Calculated properties

Mn6Zn2CN in Fm-3m, cubic
functional: HSE06
cell volume per atom: 13.5 Å^3/atom

PbGe12Si3 in P3m1, trigonal
functional: HSE06
cell volume per atom: 23.3 Å^3/atom

AgAuAl2O4 in P-6m2, hexagonal
functional: r2SCAN+D3(BJ)
cell volume per atom: 10.9 Å^3/atom

Sr2PdPtGe6 in Amm2
functional: LDA
cell volume per atom: 19.9 Å^3/atom